Simulation summary

compound, space group, case, measured, functional, remark, result
corundum vanadium(III) oxide, "R-3c, #167", "(0001) facet, thickness t = 4.7 Å", -, DFT (PBEsol), -, surface energy 1.88 J/m2
hexagonal Mg2Zr3O8, "P63mc, #186", "neutral V_Zr defect, supercell of 26 atoms", -, revTPSS, -, net spin moment of the cell 2.084 μB; largest spin moment on one atom 0.573 μB
palladium diarsenide, -, "(001) slab, roughly 9 Å in thickness, outermost As sites occupied by Sb", -, r2SCAN meta-GGA, -, work function 4.74 eV
cubic nickel ditelluride, "Pa-3, #205", -, "a = 6.374 Å (pyrite, synthesized under high pressure)", DFT (PBEsol), -, lattice constant a 6.310 Å
cubic dirhodium phosphide, "Fm-3m, #225", "neutral V_Rh defect, supercell of 24 atoms", -, DFT (PBE), -, density of states within about 0.4 eV of the Fermi level 0.355 states/eV per atom
monoclinic zirconium dioxide, -, "(010) facet, thickness t = 5.2 Å", ZrO2 (phase not stated): electron affinity 2.07 eV, DFT (PBE), -, electron affinity 1.71 eV
rock-salt KCl, Fm-3m, "(001) surface, 9.4 Å film", KCl (Fm-3m): electron affinity 0.413 eV, r2SCAN meta-GGA, -, electron affinity 0.73 eV
magnesia, -, "(110) facet, thickness t = 9.0 Å", MgO (Fm-3m): ionisation energy 6.7 eV (MIES), HSE06@PBE, -, ionization energy 6.03 eV
orthorhombic InAl2N3, "Cmc21, #36", "(110) facet, thickness t = 9.8 Å", -, r2SCAN meta-GGA, -, ionization energy 5.53 eV
rhombohedral In2PAs, "R3m, #160", -, -, r2SCAN meta-GGA, -, calculated band gap 0.44 eV
hexagonal ZrNbN2, "P-6m2, #187", "(11-20) facet, thickness t = 4.6 Å", -, PET-OMat-S (machine-learned potential), -, surface energy 2.09 J/m2
ferroelectric LiNbO3, R3c, -, "optical gap 3.8 eV (single crystal, approximate, absorption edge at 330 nm)", GW (G0W0@PBEsol), -, calculated band gap 5.09 eV
tetragonal SrCo2As2, "I4/mmm, #139", "(101) facet, thickness t = 7.4 Å", -, DFT (PBEsol), -, work function 4.06 eV
trigonal Ga2AlPAs2, "P3m1, #156", "(11-20) facet, thickness t = 6.0 Å", -, DFT (PBE), -, surface energy 0.69 J/m2
monoclinic Zn2HfSnO6, "P21/c, #14", "(010) facet, thickness t = 8.0 Å", -, DFT (PBEsol), -, electron affinity 4.56 eV
Nb2WMoS8, Pmm2, "Ta substituting for Nb (site 2 of 2), 1 in 4", -, rev-vdW-DF2, -, substitution energy 0.03 eV
cubic SrNbO3, -, -, -, DFT (PBE), -, density of states within about 0.4 eV of the Fermi level 0.251 states/eV per atom
TaW6, C2/m, -, -, PET-MAD-S 1.6 (machine-learned potential), without LO-TO splitting, top optical phonon 195 cm-1
monoclinic Si2CGe, "Cm, #8", -, -, PBE+D3(BJ), -, density of states within about 0.4 eV of the Fermi level 0.120 states/eV per atom
Ti2GaSi, -, "(010) slab, thickness ≈ 10 Å, indices referred to the ordered cell", -, DFT-LDA, "doubtful: a missing or small moment may come from starting with too little spin, or none", density of states within about 0.2 eV of the Fermi level 1.076 states/eV per atom
stannite-type Cu2HgSiTe4, -, "neutral Cu_Hg defect, 32-atom host supercell, chemical potentials taken from the elemental phases", -, PBE+D3(BJ), doubtful: it includes the strain energy of another functional's geometry, defect formation energy 0.68 eV
tetragonal BaSrCa8, "P4/m, #83", -, -, DFT (PBEsol), -, calculated band gap 0.00 eV
ZrTiTe2P, -, isolated sheet, -, r2SCAN meta-GGA, -, density of states within about 0.4 eV of the Fermi level 0.381 states/eV per atom
monoclinic TiSn2S6, "C2/m, #12", -, -, r2SCAN meta-GGA, -, calculated smallest direct gap 0.726 eV
hexagonal TaPbSe2, "P-6m2, #187", -, -, DFT-LDA, doubtful: it includes the strain energy of another functional's geometry, energy of formation -0.67 eV/atom
calcium acetylide-II, "C2/c, #15", "(010) facet, thickness t = 8.2 Å", -, r2SCAN meta-GGA, -, mean distance to the nearest neighbour 1.671 Å; distance between the film's outermost nuclei 6.996 Å; shortest distance between two atoms 1.252 Å
In4AlP3As2, Cm, "neutral In-on-As antisite (site 2 of 2), 30-atom cell", -, r2SCAN meta-GGA, "doubtful: the moment doesn't fit the electron count, so bands are partly filled on this k-mesh", net spin moment of the cell 0.667 μB; largest spin moment on one atom 0.061 μB
Au4Ga7Al, Amm2, "neutral Ga-on-Au antisite (next to 8 Ga), 24-atom cell", -, DFT (PBEsol), -, density of states within about 0.4 eV of the Fermi level 0.312 states/eV per atom
trigonal SnSi3, "P3m1, #156", -, -, r2SCAN meta-GGA, -, volume 23.5 Å³/atom
triclinic MoTe4Br, "P-1, #2", "isolated sheet, N = 2 layers", -, r2SCAN+D3(BJ), -, cleavage energy 0.34 J/m2
Sb4S3Te3, -, "neutral S_Sb defect (next to 2 S and 4 Te) in a sheet, 20-atom host supercell, chemical potentials taken from the elemental phases", -, PET-OMat-S (machine-learned potential), -, defect formation energy 0.85 eV
hexagonal WMoN2, "P63/mmc, #194", "(11-20) facet, thickness t = 4.2 Å", -, PET-OMat-S (machine-learned potential), -, surface energy 2.10 J/m2